First-principles data

compound; symmetry; system; functional; remark; surface energy σ [J m⁻²]
alpha′-Ag₃In; -; (311) slab, 6.2 Å thick film; r²SCAN; -; 0.91
MnGa₂O₄; C2/m, monoclinic; (010) slab, 4.5 Å thick film; r²SCAN; not the ground state; 1.46
RbMoTeO₆; P312, trigonal; (112̄0) slab, 5.3 Å thick film; TM; doubtful: it includes the strain energy of another functional's geometry; 0.39
Li2PbGeSe4; I-42m; (100) surface, 10.3 Å film; optPBE-vdW; doubtful: it includes the strain energy of another functional's geometry; 0.43
Ag₉Cu; P4/m, tetragonal; (110) slab, 4.5 Å thick film; GGA-PBEsol; -; 1.24
AuAl; P4/nmm, tetragonal; (110) slab, 10.0 Å thick film; GGA-PBEsol; -; 0.64
In₃Al₂NP₄; Cm, monoclinic; (010) slab, 3.9 Å thick film; MACE-MPA-0+D3(BJ) (machine-learned potential); -; 0.80
Li₂UBr₆; C2/m, monoclinic; (010) slab, 11.7 Å thick film; PBEsol+U; doubtful: it includes the strain energy of another functional's geometry; 0.06
Sr₃Cu₄Al₂; C2/m, monoclinic; (110) slab, 12.0 Å thick film; HSE; doubtful: it includes the strain energy of another functional's geometry; 0.92
Bi₂O₂Se; C2/c, monoclinic; (100) slab, 4.1 Å thick film; BEEF-vdW; doubtful: it includes the strain energy of another functional's geometry; 0.23
Pd₂AgCuIn; R3m, rhombohedral; (112̄0) slab, 8.7 Å thick film; PET-OMAD-S (machine-learned potential); doubtful: the cells may differ in a second way, such as a distortion that only some of them made, so their differences needn't come from the stated change; 0.77
Co₂AgCu; R3m, rhombohedral; (112̄0) slab, 5.2 Å thick film; EAM (force field); -; 1.56